Simulation summary

hexagonal Nb6FeBi2 (P-62m) | r²SCAN | lattice constant a 7.524 Å | lattice constant c 3.473 Å | density 10.05 g/cm³ | mean distance to the nearest neighbour 2.705 Å | longest distance from Nb to its first shell of neighbours 3.473 Å
Mo3Se4Te2 (P3m1), at 2 GPa | HSE06+D3 | lattice constant a 3.310 Å | lattice constant c 20.12 Å | density 7.470 g/cm³ | mean distance to the nearest neighbour 2.563 Å | shortest distance from Te to its first shell of neighbours 2.664 Å | longest distance from Te to its first shell of neighbours 2.664 Å
tetragonal FePtNi2 (P4/mmm) | GGA-PBEsol | lattice constant a 3.635 Å | lattice constant c 3.615 Å | density 12.80 g/cm³ | mean distance to the nearest neighbour 2.564 Å
cubic ZrCu4Cd (F-43m) | r²SCAN | lattice constant a 7.000 Å | density 8.867 g/cm³ | mean distance to the nearest neighbour 2.615 Å